{"compound": "Cd6Te5S", "space_group": "No. 156", "method": "DD-r2SCANH with spin-orbit coupling", "DD-r²SCANH Eg(min. direct) − Eg(fundamental) [eV]": 0.00}
{"compound": "LiMgVO4", "space_group": "Cmcm", "method": "r2SCAN+rVV10", "shear modulus [GPa]": 62, "elastic modulus (E) [GPa]": 155}